DFT results

Compound	Space group	Case	Method	Remark	Result
CdHg3Zn4S8	P3m1, No. 156	neutral Hg-site vacancy (site 1 of 3), cell size N_atoms = 48	PBEsol	doubtful	net spin magnetic moment per cell 0.156 Bohr magnetons; maximum site-projected spin moment 0.023 Bohr magnetons
Sr4Ag(110) surface	Fdd2, No. 43	d_slab = 10.4 Å	MS-PBEl	doubtful: it includes the strain energy of another functional's geometry	E_surf 0.39 J/m²